isolated system of one neutral silicon atom and one neutral hafnium atom, lowest electronic state found, relative to the separate atoms by scalar-relativistic ωB97M-V (remark: not checked against measurements) => potential energy of interaction with the atoms 0.6 Å apart 782.0 eV, potential energy of interaction with the atoms 0.7 Å apart 458.5 eV, potential energy of interaction with the atoms 0.8 Å apart 287.0 eV
amorphous 5:1:6 indium-gallium-zinc oxide, O atom (of a hydroxyl; neighbours Zn at 2.03 Å (which has 4 O), In at 2.25 Å (6 O), In at 2.33 Å (6 O); H at 0.971 Å; 0.97 Å from the defect) at interstitial H (charge +1; as a hydroxyl; nearest metals Zn at 2.4 Å, Zn at 2.6 Å, In at 2.7 Å, In at 2.9 Å and Zn at 3.0 Å), 1 eV broadening, energy scale calibrated to ZnO's measured peak by r2SCAN with a full core hole (remark: such values missed their lab check; a learned potential made the glass) => X-ray absorption onset E_onset at the O K edge (0.25 Mb criterion) 533.39 eV, O K-edge XAS centroid (528–548 eV) 539.12 eV, O K-edge XANES peak energy (peak 1 of 2) 535.7 eV, O K-edge photoabsorption peak location (no. 2 of 2) 539.2 eV
amorphous 3:1:1 indium-gallium-zinc oxide, O atom (neighbours Ga at 1.84 Å (which has 4 O), In at 2.08 Å (5 O), In at 2.16 Å (6 O)), defect-free, quenched sample 4, 1 eV broadening, energy scale calibrated to ZnO's measured peak by r2SCAN with half a core hole (remark: not checked against measurements; a learned potential made the glass) => O K-edge absorption cross section at the 1st of 3 peaks 0.96 Mb, absolute height of the 2nd of 3 peaks in the oxygen K-edge absorption spectrum 0.96 Mb, σ_peak (O K-edge XAS, peak 3 of 3) 0.77 Mb
monoclinic ZrO2 in P21/c, F on O's site, in its lowest form at each charge by HSE06 (remark: not checked against measurements) => (+1/0) thermodynamic transition level above the valence band edge 5.10 eV, pressure coefficient of the energy separation from the VBM up to the (+1/0) level 9 meV/GPa, rate of change with pressure of E_C − E_T for the (+1/0) level -13 meV/GPa
the transition state of the gas-phase protolysis Ru(EtCp)(dmpd) + HCOOH → Ru(EtCp)(HCOO) + Hdmpd, singlet path; Hdmpd: 2,4-dimethyl-1,3-pentadiene, dmpd: 2,4-dimethylpentadienyl by ωB97X-D3(BJ) => interatomic distance R(Ru-C) of the cleaving bond 2.09 Å, Mayer bond order for the Ru-C bond being cleaved 1.84, interatomic distance R(H-O) of the cleaving bond 1.33 Å, Mayer bond order for the H-O bond being cleaved 0.35, interatomic distance R(Ru-O) of the incipient bond 2.15 Å, Mayer bond order of the forming Ru-O bond 0.45
baddeleyite-type hafnia, nearest-neighbor H_i–H_i pair, net spin 1 μB at charge +1 and 0 μB at charge 0, in a metastable form at charge +1 by HISS (remark: one charge is never the lowest (negative U); one vibration describes it poorly; the host also self-traps holes; such barriers missed their lab check, and real ones can be far lower) => classical activation energy for hole capture at charge 0, from the CC diagram 0.05 eV
gaseous TeF, name: tellurium monofluoride by binary-encounter-Bethe (BEB) theory on Hartree-Fock orbitals with an ωB97M-V threshold (remark: not checked against measurements) => peak electron-impact total ionization cross section (TICS) 5.54 Å², electron kinetic energy at the ionisation cross-section peak (E_peak) 67 eV
bare Si(100), with buckled dimers (p(2×2)), one impact of a neutral 50 eV Ar atom, incident along the normal, aimed at a point 0.1 Å from the middle of the widest gap between the top atoms, on a line that passes 2.00 Å from Si 1.4 Å below the top and 0.10 Å from Si 2.7 Å below the top, slab at 0 K, at the moment of the greatest force on the projectile by RPBE on r2SCAN geometries (remark: not checked against measurements; one trajectory, not a mean) => potential energy with respect to the substrate at rest and the projectile at infinite separation 24.68 eV
gas-phase dissociation Rh(Me-amd)(CO)2⁺ → Rh(CO)2 + Me-amd⁺ (rearranged), Me-amd: N,N'-dimethylacetamidinato by ωB97M-V//ωB97X-D3(BJ) (remark: not checked against measurements) => 0 K dissociation energy 4.82 eV
iPrOH adsorbed on bare CoSi2(111), ending in a Si-Co-Si trilayer, coverage 0.91 per nm², intact by r2SCAN+rVV10 => min. d(O–Si), adsorbate O to surface Si 1.86 Å, largest Δr(C–O) upon adsorption 0.070 Å, largest-magnitude change in C-C bond length on adsorption (signed) -0.014 Å, largest Δr(O–H) upon adsorption 0.012 Å
the gas-phase reaction HfCp2Cl2 + Si(OH)3(Si(OH)3) → Hf(Si(OH)3)Cp2Cl + SiCl(OH)3, second reactant: a molecular model of an oxygen vacancy, which is an Si-Si bond; surface modeled: silica by PBE0-D3(BJ)//ωB97X-D3(BJ) (remark: not checked against measurements; another of the model's groups binds in the highest saddle, which may lie too low) => enthalpy of activation at 298 K (singlet pathway, from separated reactants) 110.3 kJ mol⁻¹
missing oxygen atom in amorphous In-Zn oxide with an In-to-Zn atomic ratio of 1:5, 150-atom sample no. 3 by r2SCAN + transition-state theory (remark: a learned potential made the glass; not checked against measurements; corrected for the glass's own relaxation; a lower path may be missing) => Arrhenius activation energy of the defect diffusivity (q = +2, 100–400 °C) 1.09 eV, base-10 logarithm of the diffusivity prefactor D_0 in cm²/s in the +2 charge state, 100–400 °C -1.6